a Ga vacancy near the interface of Al2O3 on In0.5Ga0.5As(110), 5.0 Å into the In0.5Ga0.5As from interface 1, the upper (110) face of In0.5Ga0.5As against Al2O3, at a site bonded to 4 As, Fermi level at the VBM of In0.5Ga0.5As, against α-Ga
functional: HISS
remark: one site in one model; includes a wider rearrangement of the stack; not converged with the cell's size; a hybrid's energy for a metal is a doubtful reference; not checked against measurements
formation energy (charge -3): 4.99 eV

IrSi (Pnma), Be interstitial (Be_{i})
functional: r2SCAN
Bader charge of Be: 1.63 e
magnetic moment of Be: 0 μB
relaxation volume: 6.6 Å³
shortest Be-Si distance: 2.19 Å
shortest Be-Ir distance: 2.37 Å

the reaction HfCpCl2* → HfCl2* + (Cp)* on Hf/N-terminated HfN(100)
functional: r²SCAN+rVV10//rev-vdW-DF2
remark: the same calculation in rev-vdW-DF2 missed its lab check; a much lower path may exist; DFT didn't follow the whole path
activation barrier from the adsorbed reactant: 1.34 eV

amorphous Ga-Zn oxide (Ga:Zn = 1:1), Ga atom (neighbours O at 1.83, 1.84, 1.88 and 1.95 Å; nearest metal Zn at 3.08 Å; 2.71 Å from the defect) at an O vacancy (charge +2; the missing O was bonded to 2 Ga and 1 Zn; nearest metals Ga at 1.9 Å, Zn at 2.0 Å, Ga at 2.7 Å, Ga at 3.3 Å and Zn at 3.4 Å)
functional: LAK ΔSCF on r²SCAN geometries
remark: not checked against measurements; a learned potential made the glass; without the cell's charged background, about 0.2 eV higher per unit of positive charge
core-level Ga 2p binding-energy shift (relative to its element's mean in the defect-free film): 0.71 eV

Al3Ti (I4/mmm), free-standing (101) nanofilm (thickness 2.88 nm), D0₂₂ structure, 33 atomic layers, Al-terminated on both faces with the cut 0.87 Å above the next Al layer
functional: r2SCAN
remark: this method missed its lab check on elements' work functions
work function: 4.06 eV

amorphous In-Zn mixed oxide with a molar In-to-Zn ratio of 5:1, In atom (bonded to 5 O; 3.67 Å from the defect) at an O vacancy (charge +2; the missing O was bonded to 3 In; nearest metals In at 2.5 Å, In at 2.6 Å, In at 2.6 Å, In at 3.4 Å and In at 3.4 Å)
functional: r2SCAN
remark: such values missed their lab check, which had only other elements; a learned potential made the glass
quadrupole coupling C_Q of ¹¹⁵In: 168 MHz
field-gradient asymmetry η: 0.37

monoclinic HfO2, In–Lu complex (In_{Hf}–Lu_{Hf}), charge -1, spin 1/2, about C1 symmetry, nucleus: O with 3 Hf at 2.05 to 2.15 Å, 2.65 Å from the atom with the most spin
functional: r²SCAN on HSE06 geometries
remark: this charge is never the stable one
quadrupole coupling eQVzz/h of ¹⁷O: -1.72 MHz
net spin on the atom (in its Voronoi cell): 0.101 electrons

gaseous Mo(SiHCl2)I3
functional: PBE0-D3(BJ)//ωB97X-D3(BJ)
remark: the singlet is spin-contaminated, so the true gap may be twice this
energy of the singlet relative to the triplet: 33.3 kJ/mol

the reaction Rh(acac)(CO)2* → Rh(acac)(CO)* + CO* on Rh(211) precovered with 4.5 Si per nm², 1.78 nm² cell, acac: acetylacetonate
functional: rev-vdW-DF2
remark: this method missed its lab check on clean surfaces' barriers; it binds differently on the clean surface
energy of the transition state less that on the clean surface, both relative to the gas: 1.19 eV

an O vacancy in amorphous In-Ge oxide (In:Ge = 5:1), mean over 5 sites with 3 In around the O site
functional: HSE06
remark: a learned potential made the glass; probably too shallow; leaves out levels buried in the valence band; some of its traps are shallow in r2SCAN, and may ionise in a larger cell
filled Kohn-Sham defect level relative to the conduction band minimum (charge 0): -1.05 eV

bare Al(111) substrate, ordered monolayer of the phosphonic acid C6H7O3P (R-PO(OH)2 → RPO3* + H2, R = phenyl), molecules packed at 3.63 per nm², 1 to a cell
functional: r²SCAN+rVV10 on rev-vdW-DF2 geometries
remark: not checked against measurements
work function of the uncoated surface: 4.17 eV

HCHO* → HCO* + H* on Ir(111) precovered with 1.9 hfac nm⁻², 1.61 nm² cell, hfac: hexafluoroacetylacetonate
functional: r²SCAN+rVV10//rev-vdW-DF2
remark: the same calculation in rev-vdW-DF2 missed its lab check on clean surfaces' barriers; any barrier to entering the layer is left out; the saddle is mainly another motion than the bond's breaking
energy of the transition state relative to the gas-phase reactant: -1.11 eV

InAl3As4 (P-43m), B interstitial (B_{i}), alloy with an ordered atomic arrangement
functional: HSE06
remark: a charge may not be stable; a lower state may be missing; a further charge may be stable; this method missed its lab check
highest stable charge: 3 e

β-ZrF4(100) + 1 ZrF4 unit, reaction ZrBr3* + F* + HBr(g) → ZrBr4* + HF(g) at the added Zr atom (originally bonded to 6 F), cell area 1.54 nm²
functional: rev-vdW-DF2//r²SCAN+rVV10
remark: not checked against measurements; a state may be metastable
reaction energy of the ligand's uptake: 0.39 eV

adsorbate-free β-Si3N4(0001), B atom (in BF2; bonded to 2 F, and to N of the surface) of reacted BF3 (split into BF2 (on N and Si) and F (on Si)), θ = 0.67 nm⁻²
functional: HSE06 ΔSCF on r²SCAN+rVV10 geometries
remark: its lab check passed, but had no case like this; the surface is metastable, as it has a lower form; other products may be lower; less sure, as electrons probably drifted into a level that the hole pulls down
core-level B 1s binding energy (from the vacuum level of the adsorbate-free surface, calibrated to one measured line): 200.18 eV

gas-phase dissociation MnCp(CO)(CNMe) → Mn(CO)(CNMe) + Cp, CNMe: methyl isocyanide
functional: B2GP-PLYP-D3(BJ)//ωB97X-D3(BJ)
remark: not checked against measurements; a ground state's spin is unsure; spin-contaminated
bond dissociation energy at 0 K: 3.54 eV

single V adatom on monolayer MoTe2
functional: transition-state theory on PBEsol with r²SCAN+rVV10's prefactor
remark: the same calculation in r2SCAN+rVV10 missed its lab check on barriers; a closer site of lower spin may have been missed
rate per path of hopping in the easiest direction (25 °C): 490 s⁻¹
rate per path of hopping in the easiest direction (100 °C): 59000 s⁻¹
rate per path of hopping in the easiest direction (250 °C): 1.4e+07 s⁻¹
rate per path of hopping in the easiest direction (400 °C): 2.9e+08 s⁻¹

Al(N(CH3)2)F2 adsorbed on the Al-terminated (110) surface of D0₂₃ ZrAl3
functional: detailed balance with unit sticking on optB88-vdW//rev-vdW-DF2
remark: the same calculation in rev-vdW-DF2 missed its lab check on binding energies
log10 of the desorption rate constant in s⁻¹ (200 °C): -9.6
log10 of the desorption rate constant in s⁻¹ (300 °C): -4.8
log10 of the desorption rate constant in s⁻¹ (400 °C): -1.4

bare silicon (001) surface with a 2×1 reconstruction, band of the antisymmetric Ge-H stretch of GeH2 bonded to Ge (mixed with the antisymmetric Ge-H stretch of GeH2 bonded to two Ge; one mode per cell) at the reacting site after the step Ge2H6(g) → Ge2H5* + H* (at the two atoms of one dimer (bare Ge and bare Ge)), simulation cell of 2.4 nm²
functional: rev-vdW-DF2
remark: the product may have lower forms
mean length of the stretching bonds: 1.545 Å

gas-phase ligand exchange Co(acac)2 + SiH(CH3)3 → CoH(acac) + Si(CH3)3(OC(CH3)(CHC(CH3)(O))), acac: acetylacetonate
functional: transition-state theory with Eckart tunneling on PW6B95-D3(BJ)//ωB97X-D3(BJ)
remark: not checked against measurements
log10 of the rate constant in cm³ molecule⁻¹ s⁻¹ (100 °C, high-pressure limit): -27.9
log10 of the rate constant in cm³ molecule⁻¹ s⁻¹ (200 °C, high-pressure limit): -25.2
log10 of the rate constant in cm³ molecule⁻¹ s⁻¹ (300 °C, high-pressure limit): -23.5
log10 of the rate constant in cm³ molecule⁻¹ s⁻¹ (400 °C, high-pressure limit): -22.2

Mg3CdTe4 (P-43m), P substitutional on Te (P_{Te}), ordered alloy, elemental reference states for all atomic chemical potentials
functional: r²SCAN+rVV10 with HSE06 band edges
remark: not checked against measurements
formation energy with Fermi level in mid gap: 1.43 eV
most stable charge with Fermi level in mid gap: -1 e

Hf0.5Zr0.5O2:(Y,F) in the polar Pca2₁ phase, 3.12% cation-site Y and 1.56% anion-site F, no applied stress, one quasirandom Zr16Hf15YO63F supercell, lowest-energy route found for polarity inversion of 32 f.u., path unconstrained
functional: LDA
remark: not checked against measurements
switching barrier: 54.1 meV per formula unit

OH adsorbed on Ni-terminated δ-Ni2Si(100) (axes b < a < c) precovered with 13.4 Si per nm², A = 1.05 nm²
functional: optB88-vdW//rev-vdW-DF2
remark: the same calculation in rev-vdW-DF2 missed its lab check on clean surfaces; the surface itself rearranges
formation energy (against H2O(g) and H2(g)): -1.51 eV
change in adsorption energy from the clean surface (positive if weaker): -0.81 eV

amorphous indium gallium zinc oxide with an atomic ratio of In:Ga:Zn = 1:1:4, Zn atom (bonded to 5 O at 2.01 to 2.15 Å), defect-free, melt-quenched sample 5
functional: r2SCAN
remark: such values missed their lab check; a learned potential made the glass
quadrupole coupling C_Q of ⁶⁷Zn: 18.7 MHz
field-gradient asymmetry η: 0.87

polar orthorhombic (Pca21) HfO2 with Sc on 12.5% of the cation sites and compensating vacancies on 3.12% of the O sites, (001) film at 0% biaxial strain, one quasi-random Hf28Sc4O62 cell, uniform polarization reversal through the tetragonal structure
functional: r²SCAN+rVV10
remark: not checked against measurements; the tetragonal structure is distorted
switching barrier: 59.0 meV per formula unit
energy of the reversed state relative to the start, with the dopants left in place: 24.1 meV per formula unit
spontaneous polarization (half the charge switched along c): 43.0 μC/cm²

OH adsorbed on GaN(10-10), with one OH on each top Ga and one H on each top N, coverage 1.01 per nm², reacted: OH2 (with H from the surface, unbound)
functional: HSE06-D3//r²SCAN+rVV10
remark: not checked against measurements; other products may be lower
reactive adsorption energy from the gas (negative if exothermic): -0.91 eV

the reactant complex of the gas-phase ligand exchange HfH(CH3O)3 + AlH3 → HfH2(CH3O)2 + AlH2(CH3O), singlet
functional: ωB97X-D3(BJ)
Al-O distance (bond that the reaction forms): 3.79 Å
Al-O Mayer bond order (bond that the reaction forms): 0.00

Ga-doped polar orthorhombic Hf0.25Zr0.75O2 (Pca2₁) with Ga on 12.5% of cation sites and charge-compensating vacancies on 3.12% of O sites, mechanically free, single Zr21Hf7Ga4O62 SQS, monodomain, long axis as 1, polarization as 3, sign of P taken from the fluorite reference
functional: r2SCAN
remark: not checked against measurements; the polar phase is strongly distorted; uncertain, as one strain is very soft
piezoelectric constant d33: -1.9 pm/V
piezoelectric constant d31: -1.5 pm/V
piezoelectric constant d32: -4.1 pm/V
piezoelectric constant d15: -2.6 pm/V
piezoelectric constant d24: 13.2 pm/V

Se-for-anion substituted Pca21 HfO2, 3.12% of the anion sites, σ = 0, Hf32O62Se2 simulation cell, monodomain, direction 1 = longest axis, direction 3 = +P defined from the fluorite structure
functional: PBEsol
remark: not checked against measurements
elastic constant C44: 59 GPa
elastic constant C55: 86 GPa
elastic constant C66: 126 GPa

IrO2 (P42/mnm), dissolved Ag, rich limits set by the pure elements or spontaneous vacancies, ignoring other compounds
functional: PBEsol on r²SCAN geometries
remark: the same calculation in r2SCAN missed its lab check; this route is in doubt
equilibrium activation energy of diffusion by Ir vacancies, from its most stable site (Ir-rich): 7.49 eV
equilibrium activation energy of diffusion by Ir vacancies, from its most stable site (O-rich): 4.83 eV

reaction of MoCl5 with HBr to form MoBrCl4 and HCl in the gas phase
functional: ωB97X-D3(BJ)
Mo-Br distance (new bond in the first product): 2.37 Å
Mo-Br Mayer bond order (new bond in the first product): 1.18
Hirshfeld charge on the Mo in the first product: 0.63 e
H-Cl distance (new bond in the second product): 1.28 Å
H-Cl Mayer bond order (new bond in the second product): 0.99

β-Ga2O3 (C2/m), Si substitutional on O (Si_{O}), three-coordinate oxygen site bonded to two tetrahedral gallium atoms, charge-neutral, silicon displaced from the site on relaxation, 1 × 10²⁰ defects per cm³
functional: PBEsol (partly with r²SCAN force constants) + T-matrix and Boltzmann transport
remark: the same calculation in r2SCAN missed its lab check
mean phonon-defect scattering rate from the mass change alone (1.5 THz): 0.013 ns⁻¹
mean phonon-defect scattering rate from the mass change alone (2 THz): 0.051 ns⁻¹
mean phonon-defect scattering rate from the mass change alone (3 THz): 0.33 ns⁻¹
mean phonon-defect scattering rate from the mass change alone (4 THz): 1.2 ns⁻¹
mean phonon-defect scattering rate from the mass change alone (6 THz): 14 ns⁻¹